Computed values

We ran HSE06 hybrid DFT on Cu2ZnGeTe3S (space group Cm) and found that its mixing energy relative to Cu2ZnGeTe4 and Cu2ZnGeS4 in the I-42m structure is 27.03 meV atom⁻¹.